Simulation summary

hexagonal MoTe$_2$, molybdenum-site iridium by DD-RSH-CAM → closest iridium–tellurium distance, charge state +1 2.60 angstrom, off-centre displacement of the Ir atom at charge +1 0.34 angstrom, closest iridium–tellurium distance, charge state 0 2.60 angstrom, off-centre displacement of the Ir atom at charge 0 0.35 angstrom, closest iridium–tellurium distance, charge state -1 2.63 angstrom, off-centre displacement of the Ir atom at charge -1 0.30 angstrom